{"compound": "Co₂NiRuSi₈", "space_group": "R3m, no. 160", "system": "biaxial ε_∥ = +2%, (101̄0) plane", "method": "DFT-PBE", "density of states within about 0.4 eV of the Fermi level [states/eV per atom]": 0.335, "energy relative to the unstrained cell [meV/atom]": 7.523, "mean in-plane stress, positive in tension [GPa]": 4.461}
{"compound": "C₂N₅Ti₇", "space_group": "C2/m, no. 12", "system": "C2/m atomic arrangement with 52% mixed pairs", "method": "DFT-PBEsol", "density of states within about 0.4 eV of the Fermi level [states/eV per atom]": 0.346}
{"compound": "EuBi3", "space_group": "P4/mmm", "system": "on the lattice of EuSn3", "method": "optB88-vdW+U", "density of states within about 0.4 eV of the Fermi level [states/eV per atom]": 0.506, "largest spin moment on one atom [μB]": 6.732}
{"compound": "Fe₈Mo₃Ti", "space_group": "P3m1, no. 156", "system": "-1% uniaxial strain parallel to [0001]", "method": "DFT-PBE", "density of states within about 0.4 eV of the Fermi level [states/eV per atom]": 1.374}
{"compound": "NbO₈Ti₂W", "space_group": "Pm, no. 6", "system": "biaxial ε_∥ = +1.2%, (100) plane", "method": "DFT-PBEsol", "density of states within about 0.4 eV of the Fermi level [states/eV per atom]": 0.454, "energy relative to the unstrained cell [meV/atom]": 2.506, "mean in-plane stress, positive in tension [GPa]": 3.302}
{"compound": "AlC₂Ta₃", "space_group": "P6₃/mmc, no. 194", "system": "-2% uniaxial strain parallel to [11̄00]", "method": "DFT-PBE", "density of states within about 0.4 eV of the Fermi level [states/eV per atom]": 0.187, "energy relative to the unstrained cell [meV/atom]": 6.852, "uniaxial stress, positive in tension [GPa]": -8.318}
{"compound": "W5Ge3", "space_group": "P63/mcm", "system": "-1% biaxial strain in the (10-10) plane", "method": "DFT-PBEsol", "density of states within about 0.4 eV of the Fermi level [states/eV per atom]": 0.684, "energy relative to the unstrained cell [meV/atom]": 3.755, "mean in-plane stress, positive in tension [GPa]": -4.019}
{"compound": "HfTi6C7", "space_group": "R-3m", "method": "DFT-PBEsol", "density of states within about 0.4 eV of the Fermi level [states/eV per atom]": 0.167}
{"compound": "PSbScTa", "space_group": "P6̄m2, no. 187", "system": "-1.2% uniaxial strain parallel to [0001]", "method": "DFT-PBEsol", "density of states within about 0.4 eV of the Fermi level [states/eV per atom]": 0.446, "energy relative to the unstrained cell [meV/atom]": 0.736, "uniaxial stress, positive in tension [GPa]": -1.208}
{"compound": "Cr₃O₁₂W", "space_group": "Pmm2, no. 25", "system": "lattice parameters set to WRe₃O₁₂ values", "method": "rVV10", "density of states within about 0.4 eV of the Fermi level [states/eV per atom]": 0.245, "spin polarisation near the Fermi level [%]": -19.39, "largest spin moment on one atom [μB]": 0.112}
{"compound": "PdSeTe", "space_group": "P2₁/c, no. 14", "system": "ε = +1.6% along [001], all other strain components zero", "method": "DFT-PBE", "density of states within about 0.4 eV of the Fermi level [states/eV per atom]": 0.567, "energy relative to the unstrained cell [meV/atom]": 1.755, "uniaxial stress, positive in tension [GPa]": 1.500}
{"compound": "HfNb₂O₈Zr", "space_group": "Pm, no. 6", "method": "DFT-PBEsol", "remark": "doubtful", "density of states within about 0.4 eV of the Fermi level [states/eV per atom]": 0.421}